Calculated properties

- monoclinic Ti₁₀B₃C₃Si₄ (P2/m): LDA (remark: doubtful: it includes the strain energy of another functional's geometry) formation energy -0.71 eV per atom
- Ta8Cr (I4/mmm): HSE (remark: doubtful: it includes the strain energy of another functional's geometry) formation energy 0.13 eV per atom
- orthorhombic MgZrRh (Pnma): LDA (remark: doubtful: it includes the strain energy of another functional's geometry) formation energy -0.53 eV per atom
- monoclinic NbWMoSe₆ (Cm), freestanding sheet, 1 monolayer: HSE06+D3(BJ) (remark: doubtful: it includes the strain energy of another functional's geometry) formation energy -0.58 eV per atom
- orthorhombic Ba₄Pt₈As₃P (C222): PET-MAD-S 1.6 (machine-learned potential) formation energy -0.98 eV per atom
- rhombohedral Cs₃KNa₂P₃H₃ (R3): LDA (remark: doubtful: it includes the strain energy of another functional's geometry) formation energy -0.39 eV per atom
- Sr3V2O8 (R-3m): optB88-vdW (remark: doubtful: it includes the strain energy of another functional's geometry) formation energy -3.31 eV per atom
- InAl3P4 (Cm): HSE formation energy -0.61 eV per atom
- rhombohedral Cs₄MgAsP (R3m): WC formation energy -0.50 eV per atom
- monoclinic Pd₄Au₃In₂ (C2/m): AM05 (remark: doubtful: it includes the strain energy of another functional's geometry) formation energy -0.36 eV per atom
- orthorhombic SrNiAs₂ (Cmcm): r2SCAN-L (remark: doubtful: it includes the strain energy of another functional's geometry) formation energy -0.76 eV per atom
- triclinic Ir₄SbAs₃Te₄ (P1): MACE-MPA-0 (machine-learned potential) formation energy -0.42 eV per atom
- orthorhombic Mg₅Zn₂O₇ (Immm): LDA (remark: doubtful: it includes the strain energy of another functional's geometry) formation energy -2.48 eV per atom
- orthorhombic V₄NiGa (Cmmm): LDA (remark: doubtful: it includes the strain energy of another functional's geometry) formation energy -0.22 eV per atom
- monoclinic Ag₅Sn (C2/m): GGA-PBEsol formation energy -0.03 eV per atom
- monoclinic TaW₂SnS₈ (Cm): LDA (remark: doubtful: it includes the strain energy of another functional's geometry) formation energy -0.84 eV per atom